## VAl3 [I4/mmm], D022 structure, in tension along [001], other stresses relaxed
r²SCAN results
remark: run without spin, though a magnetic state lies lower at the highest stress; past the first instability in r2SCAN
distance between the V-Al neighbours that the load stretches most (at 17.5% tensile strain): 3.044 Å
distance between the V-Al neighbours that the load stretches most (at 20% tensile strain): 3.084 Å
distance between the V-Al neighbours that the load stretches most (at 22.5% tensile strain): 3.125 Å
distance between the V-Al neighbours that the load stretches most (at 25% tensile strain): 3.165 Å
distance between the V-Al neighbours that the load stretches most (at 27.5% tensile strain): 3.206 Å
distance between the V-Al neighbours that the load stretches most (at 30% tensile strain): 3.248 Å